We ran r2SCAN on TiNiSi-type MnCoSi and found that its RMS Fermi velocity vF,rms is 4.35 10⁵ m/s, its a-axis plasma frequency is 3.12 eV, its plasma energy along the b direction is 2.78 eV and its Drude plasma frequency for E ∥ c is 3.08 eV.

When Hf3O (01-12) in #167 is calculated with r²SCAN+rVV10, the surface energy σ is 2.5 J m-2.

We ran r2SCAN on LiPd2Be (110) in #225 and found that its surface energy σ is 1.5 J m-2.

When Al2BiP in #122 is calculated with r²SCAN+rVV10, the static permittivity εs in the screened Coulomb potential of a point charge is 12.7.

When alpha-SnS (temperature: 300, carriers: holes, doping: 19) is calculated with strained cells' stresses (r²SCAN+rVV10), the longitudinal elastic modulus (AMSET input) is 62 GPa.

We ran r2SCAN on Sc2GeSe in #166 and found that its heat of formation is -1.4 eV per atom.

We ran r2SCAN on rocksalt ZrN in #225 and found that its elongation of the Wulff polyhedron is 1, its equilibrium morphology flatness is 1, its area fraction of the dominant facet family in the Wulff shape is 92.6 %, its weighted surface energy of the Wulff shape is 1.62 J m-2, its 5 nm particle formation energy is -1.759 eV per atom and its equilibrium crystal shape (ECS) sphericity Ψ is 0.82.

When a H_i center in CdGaSbTe in #160 is calculated with the study of a defect (r²SCAN+rVV10, against HSE06's band edges), the E_form (mid-gap Fermi level, growth conditions favoring the defect) is 1.60 eV.

We ran the study of a defect (r²SCAN, against HSE06's band edges) on a Tl_Si center in CdZnSi2P4 in #82 and found that its E_form (mid-gap Fermi level, growth conditions favoring the defect) is 1.14 eV.

We ran r2SCAN on Cu2CdSnTe3Se in #8 and found that its theoretical Eg is 0.1 eV.

When S as a dilute alloying solute in ScC in #62 is calculated with r2SCAN, the ΔH_sol(S on C site) is -1.23 eV, the solution energy of S on the C site at saturation is 2.88 eV and the volume change per S atom substituting for C is 8.6 Å3.

When BaIrO2 in Cmcm is calculated with r2SCAN, the heat of formation is -1.8 eV per atom.